DFT results

Calculations on Mg2AlTaO6 in R3 (temperature: 300) with Boltzmann equation in the hybrid HSE06 yield a mean lattice thermal conductivity in HSE06 at 300 K of 7.6 W/(m K), a lattice thermal conductivity in its worst direction at 300 K by the Boltzmann equation in HSE06 of 6.95 W/(m K), a ratio of the best direction's lattice thermal conductivity to the worst's at 300 K by the Boltzmann equation in HSE06 of 1.15, a mean width of the phonons, as a share of their frequency, at 300 K by the Boltzmann equation in HSE06 of 1.83 % and a share of the lattice thermal conductivity that is tunnelling between modes at 300 K by the Boltzmann equation in HSE06 of 5.00 %.